DFT results

Ni<sub>7</sub>Hg (Fm-3m, no. 225) by OFR2 → net moment 0.44 μB per atom
MnRh<sub>2</sub>Ga (Fm-3m, no. 225) by optPBE-vdW → net moment 1.03 μB per atom
AgCu<sub>2</sub>GaO<sub>4</sub> (I-42m, no. 121) by GGA-PBEsol → net moment 0.25 μB per atom
Nb<sub>2</sub>Co (I4/mmm, no. 139) by r²SCAN → net moment 0.43 μB per atom
CrMn<sub>2</sub>Ni (P4/mmm, no. 123), under uniaxial strain of +1.5% in the [100] direction, other dimensions fixed by r²SCAN (remark: doubtful) → net moment 1.35 μB per atom
Bi<sub>2</sub>CrAlO<sub>6</sub> (R3, no. 146), constrained to the Bi<sub>2</sub>CrGaO<sub>6</sub> lattice by B3PW91 → net moment 0.30 μB per atom
MgCoGa (I4mm) by PBEsol+SOC → net moment 0.15 μB per atom
Ti2CuPd5 (I4/mmm), -3.6% biaxial strain in the (001) plane, other dimensions held by GGA-PBEsol (remark: doubtful: two programs disagree under PBEsol) → net moment 0.10 μB per atom
Ni3AgN (#221), +1.5% (001) biaxial strain by GGA-PBEsol → net moment 0.04 μB per atom
LaAuCo<sub>2</sub> (R3m, no. 160) by r²SCAN → net moment 0.70 μB per atom
Fe<sub>2</sub>CoPt<sub>3</sub> (P2/m, no. 10) by HSE12s → net moment 1.73 μB per atom
MnNi2CuN (P4/mmm) by DFT-LDA (remark: not the ground state) → net moment 0.68 μB per atom
Pt<sub>3</sub>VSe<sub>2</sub>Te<sub>6</sub> (P3m1, no. 156) by DFT-LDA → net moment 0.00 μB per atom
Pd<sub>3</sub>FeCu<sub>2</sub> (P4/mmm, no. 123) by BLYP → net moment 0.64 μB per atom
Ir<sub>2</sub>CoNi (C2/m, no. 12), ε_[100] = +1.5%, uniaxial by LDA (VWN) → net moment 0.57 μB per atom
TiV<sub>2</sub>Mn<sub>3</sub> (P4/mmm, no. 123), constrained to the TiNb<sub>2</sub>Mn<sub>3</sub> lattice by optB88-vdW (remark: doubtful) → net moment 0.12 μB per atom